- low-density amorphous structure of InGaZnO4 at 5.24 grams per cubic centimetre, In atom (bonded to 5 O; 3.30 Å from the defect) at interstitial H (charge -1; as H on metal; nearest metals In at 1.8 Å, In at 2.8 Å, Ga at 3.0 Å, Zn at 3.2 Å and In at 3.3 Å): r²SCAN (remark: not checked against measurements; a learned potential made the glass; usually not the lowest form at this charge; includes a lasting rearrangement of the glass; without the cell's charged background, about 0.2 eV higher per unit of positive charge; with the core hole its sign may differ) ΔEB(In 1s, initial state) with respect to the pristine-film In average -0.15 eV, ΔEB(In 1s, initial state) with respect to the same site in the defect-free cell 0.06 eV
- Si(111), with one H on each top Si atom, then modified (added H: 3.5 per nm²), recoil ejection of SiH2 from the surface, whole SiH2 group kicked along the outward surface normal, 2 Si–Si bonds to the surface, group's Si atom 0.94 Å below the topmost atom, 1.15 nm² cell, 0 K: RPBE on r2SCAN geometries (remark: the same calculation in r2SCAN missed its lab check on differences between elements' cohesive energies) unrelaxed removal energy of neutral SiH2 (all atoms fixed) 4.31 eV
- reaction of H2O2 with Ge(OH)4 in water to give H2O and Ge(OH)3(OOH), un-ionized molecules at 1 M in pure water, without explicit solvation: ωB97M-V/C-PCM//B3LYP-D4 (remark: checked against only a few measurements) Gibbs free energy of reaction at 25 °C 20.4 kJ mol⁻¹
- otherwise bare In2O3(111) slab in the bixbyite structure carrying 5.1 adsorbed HF per nm², reaction HF(g) → HF(surface, split or whole), 1.78 nm² supercell: r2SCAN+rVV10 (remark: not checked against measurements; a rebuilt layer, which a real surface needn't reach) integral reaction energy at this coverage, averaged from zero coverage -1.61 eV, coverage-averaged reaction energy, 3.4 nm⁻² → this coverage -1.37 eV
- ζ-niobia, substitutional Si impurity at the O site (SiO), 8f position, CN = 2 (Nb), average neighbour distance 1.94 Å: r²SCAN shortest Si–O separation, defect charge +6 1.72 Å, displacement of Si from the lattice site in charge state +6 2.08 Å, shortest Si–O separation, defect charge +4 1.74 Å, displacement of Si from the lattice site in charge state +4 2.00 Å
- PhSH adsorbed on Mo(110), with half a layer of O in threefold hollows (2×1), coverage 0.89 per nm², intact: r2SCAN+rVV10 surface deformation energy 0.15 eV, E(adsorbate in adsorbed geometry) − E(relaxed free adsorbate) 0.03 eV, interaction energy of the deformed adsorbate and surface -1.57 eV, E_ads,nl (nonlocal dispersion part of the adsorption energy) -0.62 eV
- In-Ga-Zn oxide (amorphous, 1:3:2 metal atomic ratio), O atom (bonded to 1 In and 2 Ga; to 1 In, 2 Ga and 1 Zn without the defect; 2.74 Å from the defect) at interstitial H (charge -1; as H on metal; nearest metals Ga at 1.6 Å, Ga at 2.4 Å, Zn at 2.4 Å, Ga at 2.8 Å and Zn at 2.9 Å): r²SCAN (remark: not checked against measurements; a learned potential made the glass; usually not the lowest form at this charge; includes a lasting rearrangement of the glass; without the cell's charged background, about 0.2 eV higher per unit of positive charge; with the core hole its sign may differ) ΔEB(O 1s, initial state) with respect to the pristine-film O average 0.17 eV, ΔEB(O 1s, initial state) with respect to the same site in the defect-free cell 0.17 eV
- gaseous c-C4H8, name: cyclobutane: binary-encounter-Bethe (BEB) theory on Hartree-Fock orbitals with an ωB97M-V threshold (remark: not checked against measurements) electron energy at the ionization cross section maximum 74 eV
- carbon (C) in Fd-3m, pair made of a substitutional Ge dopant and H at an interstitial site (Ge_C–H_i), charge +1, atom: C with 3 C at 1.51 to 1.52 Å and 1 Ge at 1.77 Å, 1.8 Å from the defect: r2SCAN ΔSCF (remark: such values missed their lab check) ΔEB(C 1s) relative to the perfect crystal -0.42 eV, initial-state contribution to the C 1s core-level shift relative to the perfect crystal -0.36 eV, screening contribution to the C 1s binding-energy shift with respect to the pristine crystal -0.06 eV
- gas-phase reaction SiCl3(CH2CH2CH3) + HOSiH2OSiH2OH → SiCl2(CH2CH2CH3)(OSiH2OSiH2OH) + HCl, second reactant: a molecular model of a pair of neighbouring silanols; surface modeled: silica: transition-state theory with Eckart tunneling on ωB97M-V//ωB97X-D3(BJ) (remark: not checked against measurements; a proton relay through the neighboring OH wasn't searched, and can be far lower; part of the path wasn't followed, so the barrier may be higher) log₁₀ reaction probability per collision (100 °C, high-pressure limit) -14.7, log₁₀ reaction probability per collision (200 °C, high-pressure limit) -13.2, log₁₀ reaction probability per collision (300 °C, high-pressure limit) -12.1, log₁₀ reaction probability per collision (400 °C, high-pressure limit) -11.4
- α-aluminium oxide in R-3c, Ir at an interstitial site (Ir_i), charge -1, atom: O with 3 Al at 1.82 to 2.01 Å, 1 Ir at 1.99 Å and 2 O at 2.17 to 2.32 Å, part of the defect: PBEsol ΔSCF on r2SCAN geometries (remark: such values missed their lab check) ΔEB(O 1s) relative to the perfect crystal -1.44 eV
- reaction Al(Me-amd)(CH3)* → Al(Me-amd)* + CH3* on Ru(10-11), Me-amd: N,N'-dimethylacetamidinate: harmonic transition-state theory on RPBE//rev-vdW-DF2 log10 of the rate constant of the forward reaction in s⁻¹ at 200 °C 2.2, log10 of the rate constant of the forward reaction in s⁻¹ at 300 °C 3.8, log10 of the rate constant of the forward reaction in s⁻¹ at 400 °C 4.8, log10 of the reverse reaction rate per site in s⁻¹ at unit coverages and 300 °C 5.5